ordered GaSb1.5P1.5As (Imm2) was studied in PET-MAD-S 1.6 (machine-learned potential), where its volume equals 24.5 Å³/atom.